ωB97M-V//ωB97X-D3(BJ) gives the dissociation of SiHFI into SiFI and H in the gas phase (remark: not checked against measurements) a bond dissociation energy at 0 K of 1.80 eV.